DFT results

We ran mBEEF on Sr4MgIn3 (space group #166) (remark: doubtful: it includes the strain energy of another functional's geometry) and found that its formation energy is -0.40 eV per atom. When ordered InAs0.4Sb0.6 (space group #12) is calculated with MACE-MPA-0 (machine-learned potential), the shear modulus (Hill average) is 18.85 GPa, the Young's modulus (Hill average) is 50.18 GPa, the Poisson's ratio (Hill average) is 0.331, the longitudinal speed of sound in a polycrystal is 3.312 km/s, the transverse speed of sound in a polycrystal is 1.663 km/s and the elastic Debye temperature is 186.2 K. When an indium atom occupying a gallium lattice site (3-fold site) in FeGa3 (space group #136) (substituted fraction x = 1/24) is calculated with HSE, the substitution energy is 0.64 eV. We ran HSE on neutral molybdenum on the tantalum site (site 2 of 2) in Ta3Mo5 (space group #65) (in the molybdenum-rich limit, using a cell of 32 atoms) (remark: doubtful: it includes the strain energy of another functional's geometry) and found that its formation energy is -0.14 eV.